At the band alignment in G0W0 (on r²SCAN's bands) level, a (0 1 0)-oriented surface of monoclinic Hg2MgTe3 in Cc shows a G₀W₀ ionisation potential (IP) of 6.14 eV and an E_vac − E_CBM (G0W0, most stable face) of 4.93 eV.

According to band alignment in G0W0 (on r²SCAN's bands), a (1 0 0)-oriented surface of monoclinic Bi2Ba2O5 in P2_1/c (atoms: as cut, against: GaAs) has a G₀W₀ ionisation potential (IP) of 7.06 eV, an E_vac − E_CBM (G_0W_0) of 3.85 eV, a G0W0 conduction band offset relative to GaAs of 0.32 eV, a G0W0 valence band offset (hole barrier) from GaAs of 1.32 eV and a minimum carrier injection barrier from GaAs in G0W0 of 0.32 eV.